Si3Ge (Cc), (010) face, H-terminated 13.5 Å slab; DFT (PBE); centre-to-centre vertical distance between the film's highest and lowest atoms other than hydrogen: 11.39 Å; minimum pair distance r_min (H atoms omitted): 2.320 Å
TiTaGe2 (Amm2), (010) face, slab thickness = 4.5 Å; DFT (PBE) (remark: doubtful: it includes the strain energy of another functional's geometry); surface energy γ: 1.65 J m-2
HfZrAu4 (C2/m), (100) face, slab thickness = 13.1 Å; DFT (PBE) (remark: doubtful: it includes the strain energy of another functional's geometry); surface energy γ: 1.67 J m-2
InGaPAs (Cm); B3LYP; calculated bandgap: 1.11 eV
ThCr2Si2-type LaNi2As2, (101) face, slab thickness = 7.6 Å; PET-OMat-S (machine-learned potential); surface energy γ: 0.82 J m-2
SnPbS2 (P4/mmm), (110) face, slab thickness = 11.8 Å; DFT (PBEsol); IP: 4.25 eV
GeSn5N8 (F-43m), Sb_Sn (4-fold site), doped with 20% antimony; DFT (PBEsol) (remark: doubtful); net μ_spin per cell: 0.152 Bohr magnetons; largest atomic spin magnetic moment: 0.022 Bohr magnetons
IrPd (R-3m), (11-20) face, slab thickness = 6.8 Å; DFT (r2SCAN); WF: 4.80 eV